| formula | space group | theory | remark | result |
|---|---|---|---|---|
| ZrNbSi2O7 | C2 | hybrid DFT (HSE06) | doubtful: a missing or small moment may come from starting with too little spin, or none | density of states N(E) averaged over approximately EF ± 0.4 eV 0.242 states/eV per atom |
| ordered ZrSe1.5Te0.5 | P3m1 | vdW-DF-cx | - | density of states N(E) averaged over approximately EF ± 0.2 eV 0.222 states/eV per atom |